Q: What does MACE-MPA-0 (machine-learned potential) give for KLuSn2O6 (P4/mmm) (remark: without LO-TO splitting)?
A: The highest optical phonon frequency at Γ is 774 cm⁻¹.

Task: estimate the GFN1-xTB (tight binding) result for NiSi2 (Fm-3m) (biaxially strained by +2.4% in the (001) plane) (remark: without LO-TO splitting).
Answer: highest optical phonon frequency at Γ 252 cm⁻¹